{"compound": "AlZnNO", "space_group": "Pmc2_1, No. 26", "system": "arsenic atom occupying an oxygen lattice site, 1 out of 8", "method": "hybrid DFT (HSE06)", "remark": "doubtful: it includes the strain energy of another functional's geometry", "substitution energy [eV]": 7.44}
{"compound": "Al12Mo", "space_group": "Im-3, No. 204", "system": "vanadium atom occupying a molybdenum lattice site, 1 out of 4", "method": "r²SCAN+SOC", "remark": "doubtful", "substitution energy [eV]": 0.57}
{"compound": "H4MnAs3NS6", "space_group": "R3, No. 146", "system": "carbon atom occupying a nitrogen lattice site, 1 out of 4", "method": "DFT (r2SCAN)", "substitution energy [eV]": 1.92}
{"compound": "ordered Ge0.6Si0.4", "space_group": "I-4m2, No. 119", "system": "bismuth atom occupying a silicon lattice site (site 1 of 2), 1 out of 20", "method": "MS-PBEl", "remark": "doubtful: it includes the strain energy of another functional's geometry", "substitution energy [eV]": 1.52}
{"compound": "Bi3AuCa4", "space_group": "P4/mmm, No. 123", "system": "mercury atom occupying a gold lattice site, 1 out of 4", "method": "DFT-PBEsol", "substitution energy [eV]": 0.22}
{"compound": "YbCuAl2", "space_group": "C2/m", "system": "Sc substituting for Yb (20-fold site), 1 in 9", "method": "DFT (r2SCAN)", "substitution energy [eV]": 0.32}
{"compound": "MoZrN2", "space_group": "Pnma, No. 62", "system": "carbon atom occupying a nitrogen lattice site (next to 3 Mo and 3 Zr), 1 out of 16", "method": "TM", "remark": "doubtful: it includes the strain energy of another functional's geometry", "substitution energy [eV]": 1.03}
{"compound": "Al2Zn2MgBa", "space_group": "P-3m1, No. 164", "system": "gallium atom occupying a zinc lattice site, 1 out of 8", "method": "hybrid DFT (HSE06)", "substitution energy [eV]": -0.28}
{"compound": "Rh3Ga5", "space_group": "P-1", "system": "Hg substituting for Ga (site 2 of 5), 1 in 20", "method": "DFT (r2SCAN)", "substitution energy [eV]": 1.69}
{"compound": "NiTi2ZrSi4", "space_group": "Pm, No. 6", "system": "vanadium atom occupying a zirconium lattice site, 1 out of 4", "method": "r²SCAN+rVV10", "substitution energy [eV]": 1.22}
{"compound": "Al3YC3", "space_group": "P6_3/mmc, No. 194", "system": "tin atom occupying an aluminum lattice site (3-fold site), 1 out of 18", "method": "MACE-MPA-0+D3(BJ) (machine-learned potential)", "substitution energy [eV]": 2.48}
{"compound": "Ga2Rh2Ge", "space_group": "P-3m1, No. 164", "system": "silicon atom occupying a gallium lattice site, 1 out of 12", "method": "hybrid DFT (HSE06)", "substitution energy [eV]": -0.11}